compound	symmetry	system	method	result
monoclinic Sr5Ca2	C2/m	(010) slab, 8.7 Å thick layer	DFT-PBEsol	surface energy 0.41 J/m²
rhombohedral RhPt3Al4	R3	point defect Pb(Al) (next to 6 Al, 5 Pt and 2 Rh), 1 of 16 replaced	vdW-DF-cx	density of states within about 0.4 eV of the Fermi level 0.396 states/eV per atom
orthorhombic Sc4InAlN6	Pmm2	neutral point defect V(N) (site 4 of 6), supercell size: 48 atoms	DFT (LDA)	calculated gap between filled and empty levels 0.000 eV
monoclinic PdSiS3	C2/m	-	DFT (LDA)	calculated widest gap near the Fermi level 1.023 eV; calculated gap between filled and empty levels 1.023 eV